DFT results

* tetragonal BaPbO$_2$ (P4/mmm, #123): HISS elastic Debye temperature 285.6 K
* MgBeZn2Se4 (Ama2): PBEsol hole mass (harmonic mean over directions) 0.333 m_e, energy relative to the I-42m order 12.83 meV/atom
* SrCu (I4/mmm): MS-B86bl density of states within about 0.2 eV of the Fermi level 0.486 states/eV per atom, energy relative to the P63/mmc structure 97.04 meV/atom
* orthorhombic InCu$_5$Sn$_2$ (Pmm2, #25): SevenNet-l3i5 (machine-learned potential) (remark: without LO-TO splitting) highest zone-center phonon 210 cm-1
* rhombohedral Lu$_2$CCl$_2$ (R-3m, #166), at 2 GPa: HSE06+D3 theoretical smallest direct gap 1.863 eV, hole mass (harmonic mean over directions) 0.892 m_e
* tetragonal ScFeC$_2$ (P4/nmm, #129): mBEEF density of states within about 0.2 eV of the Fermi level 0.382 states/eV per atom, spin polarisation near the Fermi level -26.17 %, largest spin moment on one atom 1.831 μB
* hexagonal KLuO$_2$ (P6$_3$/mmc, #194): OFR2 electron effective mass 0.40 m_e
* monoclinic C$_{18}$H$_{10}$Te$_2$ (P2$_1$/c, #14): r2SCAN+D3(BJ) mean distance from the Te site to its 2 nearest neighbours 2.085 Å
* YAsSb (P4/nmm): r2SCAN density of states within about 0.4 eV of the Fermi level 0.619 states/eV per atom, highest zone-centre vibration of the computed cell 165.3 cm⁻¹
* trigonal ZrSn$_2$Se$_6$ (P-31m, #162): rev-vdW-DF2 density of states within about 0.2 eV of the Fermi level 0.290 states/eV per atom
* monoclinic Cd$_8$Cu (C2/m, #12): r2SCAN theoretical band gap 0.00 eV
* cubic V$_4$N (Pm-3m, #221): SevenNet-0 (machine-learned potential) volume 11.7 Å³/atom